Compound & Symmetry & System & Method & Remark & Result \\
\hline
Ba$_2$AuGa$_3$Al$_4$ & P$\bar{4}$m2 & point defect Sr$_{Ba}$, site fraction 1/8 & r2SCAN & - & substitution energy 0.00 eV \\
HfTiS$_4$ & C2/m & two-dimensional (2D) nanosheet, 1-layer slab & rVV10 & - & ionization potential 6.26 eV \\
InAl$_2$PSb$_2$ & P3m1 & - & PET-MAD-S 1.6 (machine-learned potential) & - & bulk modulus 55 GPa \\
SrPdSb(11$\bar{2}$0) & P$\bar{6}$m2 & 9.1 Å thin film & PBEsol+DMFT & - & largest lasting moment of a d shell in the paramagnet 0.030 μB; largest instantaneous moment of a d shell 0.587 μB; mass enhancement of the quasiparticles 1.005 \\
La$_3$Mn$_2$Sb$_3$O$_{14}$ & R$\bar{3}$m & point defect Bi$_{Mn}$ (8-fold site), site fraction 1/4 & HSE06 & doubtful: the moment doesn't fit the electron count, so bands are partly filled on this k-mesh & calculated widest gap near the Fermi level 1.887 eV; calculated gap between filled and empty levels 0.000 eV; net spin moment of the cell 14.5 μB; largest spin moment on one atom 4.586 μB \\
Cd$_4$HgSTe$_4$(11$\bar{2}$0) & R3m & 4.5 Å thin film & HISS & - & ionization potential 6.10 eV \\
YScSb(100) & P4/nmm & 4.3 Å thin film & MS-PBEl & doubtful: it includes the strain energy of another functional's geometry & surface energy 1.15 J/m2 \\
Ca$_2$Cu$_4$Si$_3$P & P4mm & point defect As$_{P}$, site fraction 1/4 & PBEsol & - & substitution energy 0.36 eV \\